Q: What does rVV10 give for C6H15N3O7 (space group P21) (at 3 GPa) (remark: without LO-TO splitting)?
A: The highest zone-center phonon frequency is 3361 cm-1.

Q: What does PET-OMAD-S (machine-learned potential) give for In2 Mo1 O6 (space group I4̄2m, no. 121) (remark: without LO-TO splitting)?
A: The highest zone-center phonon frequency is 940 cm-1.

Q: What does r2SCAN give for Al5 Co1 Ti2 (space group P4/mmm, no. 123) (remark: doubtful; without LO-TO splitting)?
A: The highest zone-center phonon frequency is 394 cm-1.

Task: estimate the MACE-MPA-0 (machine-learned potential) result for Ca7As3O2 (space group I4/mmm) (remark: without LO-TO splitting).
Answer: highest zone-center phonon frequency 369 cm-1

Task: estimate the r2SCAN result for Ga2 Mg2 Sn3 (space group P1̄, no. 2) (remark: without LO-TO splitting).
Answer: highest zone-center phonon frequency 206 cm-1

Q: What does PET-MAD-S 1.6 (machine-learned potential) give for As1 Ca1 Cu1 (space group P6̄2m, no. 189) (remark: without LO-TO splitting)?
A: The highest zone-center phonon frequency is 285 cm-1.

Task: estimate the MACE-MPA-0+D3(BJ) (machine-learned potential) result for Ba2 Cs2 S1 Te2 (space group C2/m, no. 12) (remark: without LO-TO splitting).
Answer: highest zone-center phonon frequency 225 cm-1

Q: What does SOGGA give for Au3 V1 (space group Pm3̄m, no. 221) (remark: without LO-TO splitting)?
A: The highest zone-center phonon frequency is 181 cm-1.

Task: estimate the SevenNet-l3i5 (machine-learned potential) result for Hf5FeZn4 (space group P4/mmm) (remark: doubtful: it relaxed to a cell whose proportions differ from the given one's by over 8%; without LO-TO splitting).
Answer: highest zone-center phonon frequency 179 cm-1

Q: What does PBEsol give for Mn4 O9 P2 (space group Pnma, no. 62) (remark: without LO-TO splitting)?
A: The highest zone-center phonon frequency is 1127 cm-1.

Q: What does PBEsol give for Al2 Ga3 N6 Sc1 (space group C222, no. 21) (remark: without LO-TO splitting)?
A: The highest zone-center phonon frequency is 720 cm-1.

Task: estimate the PET-OMat-S+D3(BJ) (machine-learned potential) result for C₈H₆N₂S₆ (space group P2₁/c, no. 14) (at a pressure of 1 GPa) (remark: without LO-TO splitting).
Answer: highest zone-center phonon frequency 3104 cm-1